Simulation summary

[r2SCAN meta-GGA] Al₂SiTe in I4̄2d (remark: doubtful): electron effective mass = 0.34 m_e
[SCAN] CuI in P3̄m1: electron effective mass = 0.24 m_e [measured: CuI (F-43m): electron mass = 0.33 m_e]
[DFT (PBEsol)] Sc₂TaNbO₈ in Immm: electron effective mass = 0.89 m_e
[r2SCAN meta-GGA] SnGeSiO₆ in P312: electron effective mass = 0.28 m_e
[r2SCAN+D3(BJ)-ATM] In₈Te₂Se₃S₃ in Cm, ultrathin sheet, thickness 1 layer: electron effective mass = 0.22 m_e
[r2SCAN meta-GGA] TlHgInBr₅Cl in P1: electron effective mass = 0.80 m_e
[TASK] ScIn₂N₃ in P3m1: electron effective mass = 0.19 m_e
[r2SCAN+D3(BJ)] Y₂CBr₂ in R3̄m, ultrathin sheet, number of layers: 3: electron effective mass = 0.37 m_e
[HSEsol] K₄NaAt₅ in R3̄m: electron effective mass = 0.26 m_e
[DFT (PBEsol)] cubic perovskite RbCaH₃: electron effective mass = 0.48 m_e
[r2SCAN meta-GGA] Cd₄ZnHgSe₅Te in Cm: electron effective mass = 0.08 m_e
[r2SCAN meta-GGA] AuSbTe in C2/c (remark: doubtful): electron effective mass = 0.15 m_e
[rev-vdW-DF2] Sb₂H₈IBr in P4mm: electron effective mass = 0.50 m_e
[GLLB-SC] Mo4Se3Te5 in Cm (remark: doubtful): electron effective mass = 0.61 m_e
[PBEsol+D3(BJ)] MgI₂ in P3m1, ultrathin sheet, number of layers: 4: electron effective mass = 0.63 m_e
[TASK] Cu₃Sc₂AlSiSe₈ in P4̄: electron effective mass = 0.80 m_e
[r2SCAN meta-GGA] BaSn2Te3 in P-3m1: electron effective mass = 0.20 m_e
[r2SCAN+rVV10] MgSnAt₄ in C2/m: electron effective mass = 0.28 m_e
[r2SCAN meta-GGA] Li₃AgBi₄Zr₂O₈Se₄ in C222: electron effective mass = 0.25 m_e
[DFT (PBEsol)] BaSrZn₂O₄ in Amm2: electron effective mass = 0.32 m_e
[TASK] InSbS in Cm, ultrathin sheet, thickness 1 layer (remark: doubtful): electron effective mass = 0.44 m_e
[r2SCAN meta-GGA] Y₃AlInN₅ in Imm2: electron effective mass = 0.36 m_e
[mTASK] AgGa₂AsSeS in C222₁: electron effective mass = 0.15 m_e
[rev-vdW-DF2] IrGeSe in P21: electron effective mass = 1.19 m_e